Within r²SCAN, LiNbRhTl (F-43m) is found to have a lowest zone-centre optic mode frequency (negative when imaginary) of 150.9 cm-1.

C15 TiCo$_{2}$ (#227) was studied in LAK, where its density of states within about 0.2 eV of the Fermi energy equals 1.341 states/eV per atom.

Within HSE06, tetragonal indium monosulfide (#139) is found to have a unit-cell parameter a of 3.983 angstrom, a c of 11.21 angstrom, a crystallographic density D$_{x}$ of 5.487 g/cm³, a mean distance to the closest neighbouring atom of 2.506 angstrom, a shortest S–neighbor distance in the first coordination shell of 2.506 angstrom and a longest S–X distance (X = first-shell neighbor) of 2.833 angstrom. In the lab, InS (Pnnm) shows a density of 5.18 g/cm³.

Within PBEsol0, Cd2Hg2S3Se (Pm) (-0.75% biaxial strain in the (010) plane) is found to have a calculated E$_{g}$^dir of 1.479 eV.

Within r²SCAN, monoclinic Ti$_{5}$Pd$_{2}$NiSi$_{8}$ (#6) (+2% (001) biaxial strain, out-of-plane dimension fixed) is found to have a mean distance to the closest neighbouring atom of 2.481 angstrom, a shortest Ni–neighbor distance in the first coordination shell of 2.449 angstrom and a longest Ni–X distance (X = first-shell neighbor) of 2.533 angstrom.

Within r²SCAN, W3C2 (Cmcm) is found to have a lowest zone-centre optic mode frequency (negative when imaginary) of 41.27 cm-1.

Within r²SCAN, tetragonal ScPt$_{5}$Ga$_{2}$ (#139) is found to have an average volume per atom of 15 Å³/atom.

Within HSE06, orthorhombic YCd$_{4}$ (#51) is found to have a density of states within about 0.2 eV of the Fermi energy of 0.369 states/eV per atom.

orthorhombic dinitrogen monoxide (#62) (strained +3.38% in shear between [001] and [100]) was studied in GLLB-SC, where its calculated energy gap equals 9.0 eV.

CS2 (Cmce) (at 0.5 GPa) was studied in DD-r²SCANH, where its calculated energy gap equals 5.4 eV.

orthorhombic Nb$_{2}$SbO$_{7}$F (#65) (-3% (001) biaxial strain) was studied in PBEsol (remark: doubtful), where its electron effective mass m* equals 0.38 m₀.

Within r²SCAN, rhombohedral TiSn$_{3}$S$_{7}$Se (#160) ([0001] axis strained uniaxially by +1%) is found to have an E(ε) − E(0) of 0.555 meV/atom and a uniaxial stress (+ tensile, − compressive) of 0.857 GPa.

rhombohedral YGaB$_{2}$O$_{6}$ (#148) was studied in HSE06, where its electron effective mass m* equals 0.64 m₀.

KAuS2O8 (P-1) was studied in LDA (remark: doubtful), where its electron effective mass m* equals 4.17 m₀.

Within PET-MAD-S 1.6 (machine-learned potential), orthorhombic Pd$_{2}$Pt$_{6}$Si (#71) ([010] axis strained uniaxially by -0.5%) is found to have an E(ε) − E(0) of 0.142 meV/atom and a uniaxial stress (+ tensile, − compressive) of -0.632 GPa.

Zr3V3Ir2 (Pmm2) was studied in MS-PBEl (remark: doubtful: it includes the strain energy of another functional's geometry), where its ΔH$_{f}$ equals -0.3 eV/atom.

tetragonal TiNbSb (#129) was studied in PET-OMat-S (machine-learned potential) (remark: without LO-TO splitting), where its highest phonon wavenumber at q = 0 (without LO–TO splitting) equals 256 cm-1.

Within rVV10, CTe2 (Pnma) is found to have an electron effective mass m* of 0.74 m₀.

Within r²SCAN, tetragonal MoRhNi$_{2}$ (#123) is found to have a v$_{L}$ (polycrystal) of 6.123 km/s, a polycrystalline shear wave velocity of 3.113 km/s and a Θ$_{D}$ (elastic) of 447.3 K.

Within MACE-MPA-0 (machine-learned potential), Rb2K2Mg2SnSi (Amm2) (remark: without LO-TO splitting) is found to have a highest phonon wavenumber at q = 0 (without LO–TO splitting) of 323 cm-1.

tetragonal VNi$_{3}$Se$_{4}$ (#111) (-1% (001) biaxial strain) was studied in MS0, where its density of states within about 0.2 eV of the Fermi energy equals 1.004 states/eV per atom.

Within rev-vdW-DF2+SOC, MnFeGe (Pmmn) is found to have a total magnetic moment per atom of 1.6 μB per atom.

CdMnAu2 (Fm-3m) was studied in LDA, where its total magnetic moment per atom equals 1.0 μB per atom.

Within r²SCAN, CaCl$_{6}$Mn (R-3) (remark: doubtful) is found to have a directionally averaged hole effective mass (harmonic mean) of 4.556 m₀.

CrMnSe4 (C2/m) was studied in r²SCAN+rVV10, where its bulk modulus B equals 44 GPa.

orthorhombic tungstic oxide (#60) (-2% (001) biaxial strain) was studied in PBEsol, where its E(ε) − E(0) equals 3.210 meV/atom and its mean in-plane stress σ$_{∥}$ (positive = tensile) equals -1.174 GPa.

TiCo4Al3 (I4/mmm) was studied in EAM (force field), where its c$_{11}$ equals 180.7 GPa, its c$_{12}$ equals 45.61 GPa, its c$_{13}$ equals 119.2 GPa, its c$_{33}$ equals 129.1 GPa and its c$_{44}$ equals 63.47 GPa.

Within MACE-MPA-0 (machine-learned potential), monoclinic La$_{2}$TaNbO$_{8}$ (#3) is found to have a bulk modulus B of 131 GPa.

monoclinic LaWO$_{4}$ (#15) (+2% (010) biaxial strain, out-of-plane dimension fixed) was studied in PBEsol, where its density of states within about 0.4 eV of the Fermi energy equals 0.463 states/eV per atom, its E(ε) − E(0) equals 11.05 meV/atom and its mean in-plane stress σ$_{∥}$ (positive = tensile) equals 6.557 GPa.

cubic Ti$_{3}$Cr$_{5}$ (#229) was studied in r²SCAN (remark: doubtful), where its density of states within about 0.2 eV of the Fermi energy equals 0.903 states/eV per atom, its spin polarisation of the electronic states near the Fermi level equals -81.86 % and its largest on-site spin moment equals 2.724 μB.

cubic NbMo$_{4}$Co (#216) (in the NbFe$_{4}$Co lattice) was studied in r²SCAN, where its density of states within about 0.2 eV of the Fermi energy equals 1.017 states/eV per atom, its modulus of rigidity (Hill average) equals 117.3 GPa, its VRH Young's modulus equals 327.4 GPa, its c$_{11}$ equals 622.0 GPa, its c$_{12}$ equals 476.6 GPa and its c$_{44}$ equals 161.5 GPa.

trigonal CdHfN$_{2}$ (#156) was studied in HSE06, where its calculated energy gap equals 2.2 eV.